Within r²SCAN+D3(BJ), Cd6S2SeTe3 in P3m1 is found to have a conduction-band effective mass of 0.10 m_e.

Within vdW-DF2, Al2La2TeSe3 in Pm is found to have a conduction-band effective mass of 0.95 m_e.

Within rev-vdW-DF2+U, FeCa2O3 in Immm (remark: not the ground state) is found to have a conduction-band effective mass of 0.92 m_e.

Within PBEsol, VCu3Se3Te in R3m is found to have a conduction-band effective mass of 1.43 m_e.